Crystal  Space group  System  Method  Remark  Result  measured
SiO2  Ibam  -1.2% uniaxial strain along [100]  HSE06 hybrid DFT  -  calculated band gap 7.65 eV  unstrained SiO2 (amorphous, fused silica): band gap = 9.0 eV (298 K)
CuNiGe$_{3}$O$_{8}$  Cm, monoclinic  -2.25% (100) biaxial strain, out-of-plane dimension fixed  r2SCAN meta-GGA  doubtful: two programs disagree under PBEsol  net moment 0.23 μB per atom  -
Pb$_{4}$CdS$_{5}$  R$\bar{3}$m, rhombohedral  -  r2SCAN meta-GGA  -  lowest optical phonon at the zone centre (negative if imaginary) 31.97 cm⁻¹  -
ZrVW  Imma, orthorhombic  -  DFT (PBEsol)  -  density of states within about 0.4 eV of the Fermi level 1.162 states/eV per atom; highest zone-centre vibration of the computed cell 319.6 cm⁻¹  -
LuIn$_{3}$C$_{6}$N$_{12}$  R3, rhombohedral  -  r2SCAN meta-GGA  -  energy of formation -0.29 eV per atom  -
FrLuTe2  P63/mmc  -  r²SCAN+SOC  -  hole mass (harmonic mean over directions) 0.361 m_e  -
Ca$_{3}$Sn$_{2}$O$_{7}$  Cmmm, orthorhombic  -  rigid-ion Morse (force field)  -  lowest optical phonon at the zone centre (negative if imaginary) -119.9 cm⁻¹  -
LiZrRuP  F$\bar{4}$3m, cubic  -  DFT-LDA  -  volume 13.5 Å³ per atom  -
SrCaNCl  P6$_{3}$mc, hexagonal  -  r2SCAN meta-GGA  -  volume 21.0 Å³ per atom  -
Ge$_{3}$Sn$_{6}$C  R3m, rhombohedral  -  r2SCAN meta-GGA  -  energy of formation 0.35 eV per atom  -
TiAlSi  Cmcm, orthorhombic  -  HSE12  -  density of states within about 0.2 eV of the Fermi level 0.248 states/eV per atom  -
AuPd$_{3}$In$_{2}$  Amm2, orthorhombic  -  DFT (PBEsol)  without LO-TO splitting  top optical phonon 185 cm⁻¹  -
K$_{2}$Li$_{4}$BiSb  Pmm2, orthorhombic  -  PBEsol+D3(BJ)  doubtful: it relaxed to a cell whose proportions differ from the given one's by over 8%  mean electron mass 0.19 electron masses  -
Ag$_{2}$Cu$_{2}$TiTe$_{4}$  I$\bar{4}$2m, tetragonal  -  r2SCAN meta-GGA  -  lowest optical phonon at the zone centre (negative if imaginary) 45.13 cm⁻¹  -
Rb2KTlCl4  P2/m  -  DFT (PBEsol)  -  elastic Debye temperature 162.9 K  -
ZnHgSe2  P3m1  -  MN12-SX  -  calculated smallest direct gap 0.577 eV  -